| Crystal | Space group | System | Method | Remark | Defect formation energy [eV] |
|---|---|---|---|---|---|
| In2Al2P3As | R3m | neutral In vacancy (next to 4 P), 32-atom cell, from the pure elements | vdW-DF-cx | doubtful: it includes the strain energy of another functional's geometry | 3.75 |
| MoN5Ti4 | C2/m, #12 | neutral N vacancy (next to 2 Mo and 4 Ti), pure-element reservoirs, 30-atom supercell | DFT (LDA) | doubtful: it includes the strain energy of another functional's geometry | 2.72 |
| ordered PtNiGe0.5Si1.5 | Pm, #6 | neutral Si vacancy (next to 2 Ni, 4 Pt and 2 Si), pure-element reservoirs, 32-atom supercell | DFT-r2SCAN | doubtful: it includes the strain energy of another functional's geometry | 1.51 |
| HfTi4N5 | C2/m | neutral N vacancy (next to 1 Hf and 5 Ti), 30-atom cell, from the pure elements | DFT-PBEsol | - | 3.03 |